Calculated properties

crystal; space group; case; functional; remark; theoretical bandgap [eV]; observed
MgN4Sn3; Pm-3m, no. 221; -; TM; -; 0.0; -
Fe7Pt; I4/mmm, no. 139; -; HSE06; -; 0.0; -
Hf2RhV3; R-3m, no. 166; -0.5% equibiaxial strain in (0001); HSE06; -; 0.0; -
HgPd6Pt; P4/mmm, no. 123; -; TPSS; -; 0.0; -
Ca6O2SiSn; P4/mmm, no. 123; -1.2% equibiaxial strain in (110); r2SCANh; -; 0.4; -
Cs3Te4V; I-43m, no. 217; -; GW (G0W0 from r2SCAN); -; 2.6; -
Al2As3Bi3Ga4; P3m1, no. 156; in the Ga4Al2As3Sb3 lattice; r2SCAN; -; 0.0; -
TiNb2; Cmcm; -; r2SCAN+SOC; -; 0.0; -
FeInZr2; P4/mmm, no. 123; -; HSE06; -; 0.0; -
Ga4N2PAs; P3m1; -; HSE06; -; 0.0; -
Zn2SSe; Cm; -; PBEsol+D3(BJ); -; 1.3; -
Ca4N2Se; Cmcm, no. 63; 20 GPa; r2SCAN50; -; 4.4; -
Mg2S2Te3Zn3; R3m, no. 160; -; HSE06; -; 1.6; -
MoNbPt6; P4/mmm, no. 123; biaxially strained by -1.5% in the (001) plane, cell otherwise fixed; r2SCAN; -; 0.0; -
C4MgN8Zn3; R-3m, no. 166; -; HSE06; -; 3.4; -
PdTa3; Cmmm, no. 65; 8 GPa; HSE12s; -; 0.0; -
hexagonal F6MnRb2; -; FM; HSE06; -; 5.7; -
CGaTi3; Pm-3m, no. 221; -1.5% equibiaxial strain in (001); PBEsol; -; 0.0; -
Cu2Sb2Th; P-3m1, no. 164; +0.75% equibiaxial strain in (0001); OFR2; -; 0.0; -
TaCu3Al2; P63/mmc; -; HSE12+SOC; -; 0.0; -
Al2Co4CrMn; R-3m, no. 166; -; PBEsol; -; 0.0; -
BiK2S4Y; P2/m, no. 10; -; vdW-DF3-opt1; -; 2.1; -
tetragonal LiYO2; I41/amd; -; B1WC; -; 5.7; -
Ag2AlTe4Zn; C2, no. 5; -; r2SCAN; -; 0.0; -
CdHgTe4Zn2; Cm, no. 8; -1% equibiaxial strain in (001); LDA; -; 0.2; -
CdSnO2; Pmn21; +1.5% uniaxial strain along [010], other dimensions held; rev-vdW-DF2; doubtful: the gap is so narrow that the bands may be crossed or inverted; 0.1; -
CsMg3CdBi3; Pmm2; -; SCAN0; -; 1.5; -
C2Cr3; Cmcm, no. 63; under uniaxial strain of +1.2% in the [010] direction; HSE12; -; 0.0; unstrained C2Cr3 (Pnma): band gap 0 eV (metallic, no gap)
Ge2TeS3; C2; +0.5% uniaxial strain along [010]; HSE06; -; 2.6; -
Nb10Sn7; P-31m, no. 162; -; HSE06; -; 0.0; -
As3B7Sb4; R3, no. 146; -; HSEsol; doubtful: the k-points may have missed a band edge, or a crossing of bands; 1.5; -
Pb4Te5Zn; C2/m, no. 12; -; HSE06; -; 0.3; -